Computed values

## InSiS₃, neutral Si-on-In antisite in a sheet, 30-atom supercell
v2-sregTM results
total magnetization of the cell: 1 Bohr magnetons
largest on-site spin moment: 0.233 Bohr magnetons

## HfZr2SnSe8 [P-3m1], Nb substituting for Hf, 1 in 4
r²SCAN+D3(BJ) results
remark: doubtful
total magnetization of the cell: 1 Bohr magnetons

## CaO₄Cl₂, neutral Cl vacancy in a sheet, 28-atom supercell
r²SCAN results
total magnetization of the cell: 1 Bohr magnetons
largest on-site spin moment: 0.346 Bohr magnetons

## V₂CdBr₆, vanadium-site Hf in a sheet, 1-in-10 replacement
vdW-DF-cx results
remark: doubtful
total magnetization of the cell: 25 Bohr magnetons
largest on-site spin moment: 2.788 Bohr magnetons